Simulation summary

I3K2Na (Immm, No. 71) by HSE06 hybrid DFT => calculated band gap 4.67 eV
AgIn2MnS3Se (Cm, No. 8) by HSE06 hybrid DFT => net magnetic moment μ 0.57 μB per atom